Task: estimate the PBEsol+D3(BJ) result for GaAlO₃ (R3c, #161) (remark: doubtful: it includes the strain energy of another functional's geometry).
Answer: ΔE vs. R32 order -6.958 meV atom⁻¹